Calculated properties

Within r2SCAN+rVV10, free-standing TiO2(001) (α-PbO2-type parent phase, Pbcn, No. 60, thickness of 6 cation layers) (indexed using lattice parameters 4.5, 5.5 and 4.9 Å, 2×1 simulation cell, 2 HF per 50 Å² added to each of the two surfaces) (remark: not checked against measurements; these methods wrongly put other TiO2 phases below rutile) is found to have a relative energy (bulk P42/mnm rutile plus free HF at 0 K taken as zero) of 43.6 meV per cation and a bulk energy of the corresponding polymorph with respect to rutile (P42/mnm) of -26.6 meV per cation.